Calculated properties

[PBE] TaSi₅C₆ (space group P3m1): lattice constant a = 3.135 Å, lattice constant c = 15.71 Å
[PET-MAD-S 1.6 (machine-learned potential)] Mo₂GeSi₃ (space group Amm2), (010) face, 4.6 Å film: surface energy = 1.97 J/m²
[PET-MAD-S 1.6 (machine-learned potential)] NaCl-type indium monotelluride: shear modulus (Hill average) = 14.83 GPa, Young's modulus (Hill average) = 39.64 GPa, elastic constant C11 = 72.26 GPa, elastic constant C12 = 24.43 GPa, elastic constant C44 = 10.66 GPa, Poisson's ratio (Hill average) = 0.336
[WC] TaFe₃ (space group Fm3̄m): calculated band gap = 0.00 eV